First-principles data

Task: estimate the LDA+U result for a neutral rhodium antisite on the manganese site in MnRh2O4 (Fd-3m) (28-atom cell).
Answer: calculated widest gap near the Fermi level 0.210 eV and calculated gap between filled and empty levels 0.210 eV

Q: What does DFT (PBEsol) give for the (001) surface of Ta2NbGe6 (C222) (6.8 Å film) (remark: doubtful: it includes the strain energy of another functional's geometry)?
A: The surface energy is 2.13 J/m².